PtCu4 (space group I4/m, #87) was studied in r2SCAN meta-GGA, where its minimum Cu–Cu interatomic distance equals 2.52 Å and its nearest-neighbour Pt–Cu distance equals 2.59 Å.
Mg3B7O13S (space group I-4c2, #120) was studied in r2SCAN meta-GGA, where its nearest-neighbour B–O distance equals 1.43 Å, its nearest-neighbour Mg–O distance equals 2.02 Å and its nearest-neighbour Mg–S distance equals 2.66 Å.
ZrGa3 (space group Pm-3m, #221) was studied in r2SCAN meta-GGA, where its nearest-neighbour Zr–Ga distance equals 2.89 Å.
Within r2SCAN+U, CoSc2SnO6 (space group R3, #146) is found to have a nearest-neighbour Sn–O distance of 2.03 Å, a nearest-neighbour Sc–O distance of 2.05 Å and a nearest-neighbour Co–O distance of 2.07 Å.